Calculated properties

With DFT (r2SCAN), we obtain for TaNb2In [Cmmm] a shortest Ta–Nb distance of 2.88 angstrom and a dNN(In–In) of 2.89 angstrom.
Calculations on TiTaPdPt [P4mm] with DFT (r2SCAN) yield a reflectance at a wavelength of 450 nm of 51 %, a reflectance at a wavelength of 550 nm of 56 %, a reflectance at a wavelength of 633 nm of 56 % and a reflectance at a wavelength of 650 nm of 58 %.
With r2SCAN+rVV10 shifted to the HSE06 gap, we obtain for C10H11AuIN3 [P-1] a zero-frequency electronic refractive index of 1.90, an electronic dielectric constant of 3.62, an index of refraction at 589 nm of 1.97, a double refraction at long wavelengths of 0.135, a birefringence (λ = 589 nm) of 0.143 and a reciprocal dispersive power of 15.
With r2SCAN shifted to the HSE06 gap, we obtain for Cs3Mg2CdF9 [P-3m1] an absorption threshold for vertical transitions at α = 1 μm⁻¹ of 7.47 eV, a theoretical absorption edge offset above Eg of 0.07 eV, an absorption threshold for vertical transitions at α = 10 μm⁻¹ of 7.94 eV, a coefficient of direct absorption for 589 nm light of 0.00 per μm and a limiting efficiency of a 0.5-micrometre-thick solar cell based on the direct absorption spectrum of 0.0 %.
Calculations on C4H16Br3CeO4 [P-1] with r2SCAN+rVV10 yield a net spin moment of 0.04 Bohr magnetons per atom.
With r2SCAN+rVV10, we obtain for Sr4As3 [I-43d] a theoretical band gap of 0.00 eV.
With DFT (r2SCAN), we obtain for Cs3Ba(AsO4)2 [C2/m] a theoretical band gap of 1.44 eV.
With DFT (r2SCAN), we obtain for the 119Sn Mössbauer spectrum of Ba2Au4Sn3Bi [P-4m2] an average isomer shift relative to CaSnO3 or SnO2 of 2.10 mm/s.
Calculations on CaZnSn [P6_3mc] with DFT (r2SCAN) yield a G-modulus of 41.3 GPa, a modulus of elasticity of 98.0 GPa, a Poisson's ratio of 0.19, a D_calc of 5.26 g/cc, a modulus of hydrostatic compression of 50.3 GPa and a universal anisotropy of 0.32.
With DFT (r2SCAN), we obtain for Ba2In15Bi2 [R-3m] an average Bader volume of Ba of 30.5 Å³, an average Bader volume of In of 28.5 Å³ and an average Bader volume of Bi of 33.9 Å³.
With DFT (r2SCAN), we obtain for TbRhSb [Pnma] (remark: metallic, and in good metals electrons carry most of the heat) a K/G of 2.67, a longitudinal elastic wave velocity (vl) of 4.25 km s⁻¹, a shear wave velocity of 2.13 km s⁻¹, an average speed of sound of 2.38 km s⁻¹, a Debye temperature TD of 256 K and an amorphous limit of the lattice thermal conductivity of 0.62 W m-1 K-1.
Calculations on Zr3AgZn2 [P4/mmm] with DFT (r2SCAN) yield an average volume per atom of 18.9 Å3/atom.